Calculations on monoclinic HgTeSe2 [C2/m, no. 12] with LDA (remark: doubtful: it relaxed to a cell whose proportions differ from the given one's by over 8%) yield a shear modulus (Hill average) of 21.92 GPa, a Young's modulus (Hill average) of 56.31 GPa and a Poisson's ratio (Hill average) of 0.285.
With r2SCAN+rVV10, we obtain for monoclinic Mg2Cr2O7 [C2/m, no. 12] a largest spin moment on one atom of 0.904 μB.
With r²SCAN, we obtain for a substitutional sodium impurity at the strontium site in monoclinic Sr2VPO7 [Cm, no. 8] (1-in-6 replacement) a net spin moment of the cell of 1 μB and a largest spin moment on one atom of 0.158 μB.
With GGA-PBEsol, we obtain for a substitutional lithium impurity at the gallium site in monoclinic Ca2Cu3Ga2 [C2/m, no. 12] (1-in-8 replacement) a density of states within about 0.4 eV of the Fermi level of 0.484 states/eV per atom.